DFT results

## YSc$_4$AlN$_6$ [C2/m, #12], (100) slab, 4.7 Å film
mTASK results
work function: 1.92 eV

## Mg$_3$PdIn [C2/m, #12]
PBEsol results
formation energy from the elements: -0.35 eV atom⁻¹

## BaAg$_6$P$_2$ [P4/mmm, #123]
HSE06 results
density of states within about 0.4 eV of the Fermi energy: 0.186 states/eV per atom

## Mo$_2$STe$_3$ [P-6m2, #187], neutral molybdenum on the tellurium site (Mo$_{Te}$) (site 1 of 3), 48-atom cell
LDA results
remark: doubtful: the moment doesn't fit the electron count, so bands are partly filled on this k-mesh
net spin magnetic moment per cell: 1.376 Bohr magnetons
maximum atom-resolved spin moment: 0.940 Bohr magnetons

## PdNb$_2$S$_6$ [C2/m, #12], neutral niobium monovacancy (V$_{Nb}$), 27-atom cell, from the pure elements
SevenNet-0 (machine-learned potential) results
remark: doubtful: it includes the strain energy of another functional's geometry
formation enthalpy: 4.71 eV

## MgCuAs [P3m1, #156], (11-20) slab, 4.1 Å film
r2SCAN+D3(BJ)-ATM results
IP: 4.79 eV

## HfNbIn [I4mm, #107], neutral hafnium on the indium site (Hf$_{In}$), 27-atom cell, from the pure elements
PBEsol results
formation enthalpy: 0.09 eV

## Nb2Pd3 [Fmmm]
r²SCAN results
computed electronic band gap: 0.00 eV

## Cs$_2$PbSn$_2$Te$_4$ [C2/m, #12], neutral native lead interstitial (Pb$_{i}$), 27-atom cell, from the pure elements
HSE06 results
formation enthalpy: 1.31 eV

## ZrTaSi [P4/nmm, #129], (100) slab, 7.6 Å film
r²SCAN results
density of states within about 0.2 eV of the Fermi energy: 0.899 states/eV per atom

## Ag2CdGeS4 [I-42m], neutral Ag vacancy, 32-atom cell, from the pure elements
r2SCAN+SOC results
remark: doubtful: it includes the strain energy of another functional's geometry
formation enthalpy: 1.00 eV

## LaRh$_2$Si$_2$N [I4/mmm, #139], fluorine on the nitrogen site (F$_{N}$), 1 in 5
r2SCAN+rVV10 results
density of states within about 0.4 eV of the Fermi energy: 0.332 states/eV per atom

## Mg$_4$Sc$_5$Ni [P4/mmm, #123], (101) slab, 12.6 Å film
HSE06 results
computed electronic band gap: 0.00 eV

## Hf$_3$Ti$_2$Se$_8$Te$_2$ [Cm, #8], atomically thin sheet, 1 layer
r2SCAN+D3(BJ) results
formation energy from the elements: -1.24 eV atom⁻¹

## Ga$_3$B$_5$N$_7$As [R3m, #160]
HSE06+D3(BJ) results
density of states within about 0.4 eV of the Fermi energy: 0.046 states/eV per atom

## TaW$_4$Mo [P2$_1$/m, #11]
rev-vdW-DF2 results
density of states within about 0.4 eV of the Fermi energy: 0.425 states/eV per atom